Calculated properties

Cl$_{2}$ adsorbed on low-cristobalite SiO$_{2}$(101) with a surface Si–CH$_{3}$ density of 4.9 nm⁻², undissociated, 0.61 molecules/nm² / RPBE-D3//r2SCAN+rVV10 (remark: not checked against measurements; at best metastable, as a reacted form is lower in r2SCAN+rVV10) / adsorption energy (negative if bound) -0.23 eV